DFT results

crystal  space group  system  theory  remark  result
reaction Ru(C6H6)(tmm)* → Ru(cyclo[CCHCHCHCHCH])(tmm)* + H* on Ru(0001) precovered with 10.1 H per nm²  -  1.59 nm² cell, tmm: trimethylenemethane  harmonic transition-state theory on RPBE//rev-vdW-DF2  the barrier may be too high, as the path starts above the reactants' lowest state; the search may have missed a lower arrangement of the layer; any barrier to entering the layer is left out; may be too fast, as any rise to the separated fragments isn't counted  decadic logarithm of the reactive sticking coefficient at 300 °C in the absence of blocking by the layer -12.1
amorphous In-Ga oxide (In:Ga = 2:1)  -  O atom (bonded to 2 In and 1 Ga; 3.25 Å from the defect) at an O vacancy holding two H (charge +2; as one H on metal and a hydroxyl; the missing O was bonded to 1 In and 2 Ga; nearest metals Ga at 1.8 Å, Ga at 2.0 Å, In at 2.6 Å, In at 3.3 Å and In at 3.3 Å)  HSE06 on r2SCAN geometries  such values missed their lab check; a learned potential made the glass; includes a lasting rearrangement of the glass  oxygen-17 quadrupolar coupling C_Q 5.42 MHz
bare α-Al2O3(1-102)  -  etch step COF2(g) → COF (on 1 Al and 1 O) + F (on 1 Al) (COF2 breaking its C-F bond), 1.22 nm² cell  HSE06-D3(BJ)//r2SCAN+rVV10  -  computed E_g of the thin slab before reaction, surface states included 5.74 eV; E_HOMO − E_vac of the slab before reaction -7.38 eV; slab LUMO energy vs. vacuum before the reaction step -1.64 eV; computed bandgap of the thin slab with surface states in the adsorbed-product configuration 5.72 eV
GaAlAs₂ (space group P-4m2) with 12.5% of the Ga atoms replaced by Si (1.4×10²¹ cm⁻³)  -  non-SOC calculation, ordered alloy host at its undoped r2SCAN lattice constants, periodic neutral impurity array  HSE06 on r2SCAN geometries  not checked against measurements; the sampled k-points may miss some valleys  electron Fermi energy referenced to the conduction band edge 0.491 eV
the reaction RhCl(CO)2* + Al* → Rh(CO)2* + AlCl* on Rh(100)  -  -  r2SCAN+rVV10//rev-vdW-DF2  this method puts whole depositions too far uphill  reaction energy at infinite separation of the adsorbed species -0.57 eV
amorphous indium-zinc oxide (1:1 In:Zn)  -  In atom (bonded to 5 O; 3.61 Å from the defect) at interstitial H (charge -1; as H on metal; nearest metals Zn at 1.6 Å, Zn at 1.6 Å, In at 2.9 Å, In at 2.9 Å and In at 3.2 Å)  r2SCAN  not checked against measurements; a learned potential made the glass; usually not the lowest form at this charge; includes a lasting rearrangement of the glass; without the cell's charged background, about 0.2 eV higher per unit of positive charge; with the core hole its sign may differ  In 1s BE shift (initial state only) vs. mean In BE of the defect-free film 0.36 eV; initial-state In 1s core-level shift (CLS) from the same atom's binding energy in the pristine structure -0.08 eV
I* + NH₃* → HI* + NH₂* on Si-terminated Mo₅Si₃(110)  -  -  r2SCAN+rVV10//rev-vdW-DF2  the same calculation in rev-vdW-DF2 missed its lab check  E_a relative to separately adsorbed reactants 2.02 eV
zirconium (Zr)  P6₃/mmc, no. 194  substitutional potassium  r2SCAN  -  local magnetic moment on K 0 Bohr magnetons; relaxation volume 9.0 Å³; shortest potassium-zirconium distance 3.28 Å